Computed values

KMgAgTe₂ (potassium magnesium silver telluride) [I4̄m2, tetragonal] / HSE (remark: doubtful: it includes the strain energy of another functional's geometry) / formation energy: -0.89 eV per atom
Cd3MgSe2Te2 [P3m1] / GGA-PBEsol / calculated band gap: 0.48 eV
Cd₄SSe₂Te [P4̄m2, tetragonal] / PET-OMAD-S (machine-learned potential) / lowest optical phonon at the zone centre (negative if imaginary): 31.97 cm⁻¹
Al2PAs [P-4m2], at 2 GPa / GGA-PBEsol / lowest optical phonon at the zone centre (negative if imaginary): 107.8 cm⁻¹ / mean lattice thermal conductivity at 300 K: 50.45 W/(m K) / lattice thermal conductivity across the c axis at 300 K: 52.75 W/(m K) / lattice thermal conductivity along the c axis at 300 K: 45.84 W/(m K) / mean lattice thermal conductivity at 300 K with a single isotope of each element: 50.45 W/(m K)
ordered Al₁.₅In₀.₅S₃ [Cm, monoclinic] / HSE / mean distance from In to its 4 nearest neighbours: 2.483 Å / mean distance from Al to its 4 nearest neighbours: 2.274 Å
Co₃N (cobalt nitride) [P6₃22, hexagonal], uniaxially strained by -0.75% along [0001] / r²SCAN / mean transverse strain: 0.275 %
FeB (iron boride) [P6̄m2, hexagonal], biaxially strained by +2.25% in the (112̄0) plane, cell otherwise fixed / r²SCAN / mean distance to the nearest neighbour: 2.053 Å / shortest distance from Fe to its first shell of neighbours: 2.053 Å / longest distance from Fe to its first shell of neighbours: 2.063 Å
Sc6Ga2N [Fm-3m], +0.5% biaxial strain in the (001) plane / GGA-PBEsol / resistivity from phonons at 300 K (in the basal plane): 51.71 μΩ cm / resistivity from phonons at 300 K (along c): 51.78 μΩ cm / electron-phonon coupling constant λ: 0.281 / electrons' mean free path at 300 K: 4.749 nm